Simulation summary

HSE06-D3(BJ)//r2SCAN+rVV10 predicts that the reaction Si3H8 → SiH2(SiH3)* + SiH3* (opening one of the surface's Si-O bonds) on dried a-SiO2 with strained, exposed Si sites and 1.4 free OH/nm² (cell footprint 1.45 nm²) (remark: r2SCAN+rVV10 missed its lab check on barriers; one patch of a glass that a learned potential made; the slab has a lower form) has an activation barrier (from the adsorbed state) of 1.18 eV and a transition-state energy (relative to the separated reactants) of 0.43 eV.
PBE0-D3(BJ)//ωB97X-D3(BJ) gives gaseous TaI (name: tantalum monoiodide) (remark: not checked against measurements; includes a large, rough spin-orbit shift; a ground state's spin is unsure) an adiabatic electron affinity of 1.57 eV.
B2GP-PLYP-D3(BJ)//ωB97X-D3(BJ) gives the gas-phase dissociation HCOCl → CHCl + O (remark: not checked against measurements; a ground state's spin is unsure) a bond dissociation energy at 0 K of 7.76 eV.
r2SCAN-D4//ωB97X-D3(BJ) gives the gas-phase dissociative ionization e⁻ + iBu → CH3CH(CH)CH3 + H⁺ + 2 e⁻ (parent molecule: isobutyl radical) (remark: not checked against measurements) a thermochemical threshold energy at 0 K of 18.08 eV.
RPBE gives the Pd–vacancy pair moving on the Ti sublattice in C54 Si2Ti in Fddd, No. 70 (path: the lowest for long-range travel) (remark: a rival form or path lies close; not checked against measurements) a lowest principal value of the saddle's elastic dipole less the ground state's orientation average (positive if it expands the crystal) of 0.3 eV, a middle principal value of the saddle's elastic dipole less the ground state's orientation average (positive if it expands the crystal) of 7.2 eV and a highest principal value of the saddle's elastic dipole less the ground state's orientation average (positive if it expands the crystal) of 16.9 eV.
optB88-vdW//rev-vdW-DF2 predicts that adsorbed CH3CH2O on Mo(110) (remark: the same calculation in rev-vdW-DF2 missed its lab check) has a formation energy (against CH4(g), H2O(g) and H2(g)) of -0.27 eV.
ωB97X-D3(BJ) predicts that gaseous HfI(NMe2)2⁻ (singlet, anion of: bis(dimethylamido)iodohafnium) has a Hirshfeld charge on the Hf atom of 0.10 e, a Hirshfeld charge on the I atom of -0.40 e and a Hirshfeld charge on each dimethylamido ligand of -0.34 e.
binary-encounter-Bethe (BEB) theory on Hartree-Fock orbitals with an ωB97M-V threshold gives gaseous Ni(EtCp)F (name: (ethylcyclopentadienyl)fluoronickel) (remark: not checked against measurements; its ionization threshold is unsure; Hartree-Fock's electronic state may differ from DFT's) an electron-impact ionization rate coefficient (Maxwellian electrons, kT = 2 eV) of 4.4e-16 m³/s, an electron-impact ionization rate coefficient (Maxwellian electrons, kT = 3 eV) of 3.2e-15 m³/s, an electron-impact ionization rate coefficient (Maxwellian electrons, kT = 5 eV) of 2e-14 m³/s and an electron-impact ionization rate coefficient (Maxwellian electrons, kT = 10 eV) of 1.1e-13 m³/s.
DFT (PBEsol) gives polar orthorhombic (Pca21) Hf0.5Zr0.5O2 with Sm on 6.25% of the cation sites and compensating vacancies on 1.56% of the O sites (stress-free, one quasi-random Hf15Zr15Sm2O63 cell) (remark: not checked against measurements) a lattice constant a of 5.263 Å, a lattice constant b of 5.055 Å and a lattice constant c of 5.090 Å.
LC-ωPBE-D3(BJ)/SMD//B3LYP-D4 predicts that the aqueous cleavage of the Si-O bond of SiF3-OAs(OH)2 (a cluster model of arsenic-doped oxide) by water (helped by H3PO4) (3 extra explicit H2O, [etchant] = 1 M, associative pathway) (remark: this method missed its lab check) has a Gibbs energy of the third intermediate relative to the separated reactants (adduct, 25 °C) of 21.4 kJ/mol and a Gibbs energy of the product complex relative to the separated reactants (25 °C) of 29.6 kJ/mol.
HSE06 on r2SCAN geometries predicts that an ordered substitutional alloy with Ga occupying 1/2 of the Al sites in AlN (aluminum nitride) in P63mc, No. 186 (wurtzite, charge-neutral AlGaN2 cell, space group P3m1, Ga occupying entire (0001) planes, (10-10)[-12-10] shear with all other stress components relaxed) (remark: not checked against measurements; earlier instabilities weren't tested) has an ideal shear strength (estimated at r2SCAN's peak strain) of 20.4 GPa.
binary-encounter-Bethe (BEB) theory on Hartree-Fock orbitals with an ωB97M-V threshold gives gaseous CrI3 (name: chromium triiodide) (remark: not checked against measurements; its ionization threshold is unsure; Hartree-Fock's electronic state may differ from DFT's) a peak total electron-impact ionization cross section of 18.0 Å² and an electron energy at the peak of the ionization cross section of 56 eV.
ωB97M-V//ωB97X-D3(BJ) predicts that the gas-phase dissociative electron attachment e⁻ + SiMe(OSiH3) → Si(OSiH3) + CH3⁻ (remark: not checked against measurements) has a thermochemical threshold energy at 0 K of 3.18 eV.
scalar-relativistic r2SCAN predicts that an isolated neutral Fe–Tc atom pair (minimum-energy electronic state among those found) has an energy of the next electron configuration found above the lowest (1.6 Å apart) of 0.05 eV, an energy of the next electron configuration found above the lowest (1.8 Å apart) of 0.02 eV and an energy of the next electron configuration found above the lowest (2 Å apart) of 0.23 eV.
r2SCAN meta-GGA predicts that an O vacancy with added 2 H near the interface of amorphous Al2O3 on amorphous InGaZn4O7 (1.0 Å into the amorphous InGaZn4O7 from interface 1) (remark: one site in one model; one charge is only metastable; the glass itself may hold the carrier; the same calculation in HSE06 missed its lab check) has a transition level above valence band of amorphous InGaZn4O7 (+2/0) of 2.12 eV.
r2SCAN meta-GGA gives the Al-rich planar antiphase boundary with habit plane (1 0 0) and shift vector 1/2[1 -1 1] in NiAl with the CsCl structure (remark: not checked against measurements) an antiphase boundary energy (at the chemical potential of elemental Al) of 0.200 J/m².
r2SCAN+rVV10 gives a shorted metal-insulator-metal capacitor with IrAl(110) electrodes and a wurtzite AlN(0001) dielectric (8 cation planes thick, CsCl-type IrAl strained to fit the film, abrupt single-domain model, polarized from bottom to top, with one N moved from the film's outermost layer into the electrode at the bottom interface, one per 83 Å², neutral cell, planes counted from the interface that the polarization points away from) (remark: not checked against measurements; the electrode is strained by up to 5.8%; an electrode reconstructed) a density of states at the Fermi level in cation plane 1 of 0.0088 per eV per cation, a density of states at the Fermi level in cation plane 2 of 0.00073 per eV per cation, a density of states at the Fermi level in cation plane 3 of 6.3e-05 per eV per cation, a density of states at the Fermi level in cation plane 4 of 1.3e-05 per eV per cation, a density of states at the Fermi level in cation plane 5 of 3.5e-05 per eV per cation and a density of states at the Fermi level in cation plane 6 of 0.00029 per eV per cation.
HSE06 hybrid DFT predicts that the Ag_Sn defect in rutile O2Sn in P42/mnm, No. 136 (minimum-energy configuration at every charge state) (remark: not checked against measurements) has a relaxation volume (charge 0) of -1.1 Å³.
LC-ωPBE-D3(BJ)/SMD//B3LYP-D4 predicts that the aqueous cleavage of the Si-O bond of Si(OH)F2-OSiH3 (a cluster model of SiO2) by HF with H3O⁺ (3 further explicit waters, etchant at 1 mol/L, its parts already together, associative path) (remark: this method missed its lab check; the change with temperature is unreliable) has a log10 of the Eyring rate per bond in s⁻¹ (80 °C, 1 mol/L of preassociated etchant) of 3.4.
TASK gives hydrogen interstitial near the heterointerface of an amorphous HfO2 film on amorphous InGaZn4O7 (distance to interface 2 = 6.4 Å, in a-InGaZn4O7, CN(O) = 1 at q = +1, CN(Ga) = 1 at q = -1) (remark: one site in one model; one charge is only metastable; the glass itself may hold the carrier; the same calculation in HSE06 missed its lab check) a transition level above valence band of amorphous InGaZn4O7 (+1/-1) of 2.78 eV.
PBE0-D3(BJ) gives the gas-phase reaction AsH2(NHMe) → AsH2 + NHMe (remark: not checked against measurements) a bond dissociation enthalpy at 298 K of 240.4 kJ/mol and a reaction entropy at 298 K and 1 bar of 166 J/(mol K).
LC-ωPBE-D3(BJ)/SMD//B3LYP-D4 predicts that the process H2O2 + GeH(SiH3)3 → H2O + Ge(OH)(SiH3)3 in the aqueous phase (solutes in molecular (undissociated) form, 1 M in pure water, implicit solvation only) (remark: checked against only a few measurements) has a Gibbs energy of reaction at 25 °C of -340.2 kJ/mol.
ωB97M-V//ωB97X-D3(BJ) gives gaseous HfF (name: hafnium monofluoride) (remark: more diffuse functions might bind the anion more; the ion is at best metastable) a change in the anion's energy on relaxing from the neutral's geometry of 0.00 eV.
r2SCAN+rVV10 predicts that a single Mo adatom on Ir(111) under 1.5% of biaxial tension has a distance to the nearest Ir atom (at the easiest hop's saddle) of 2.27 Å, a height above the clean surface's outermost atom (at the easiest hop's saddle) of 1.68 Å, a Bader charge (at the easiest hop's saddle) of 0.82 e and a magnitude of its Hirshfeld spin moment (at the easiest hop's saddle) of 0.00 μB.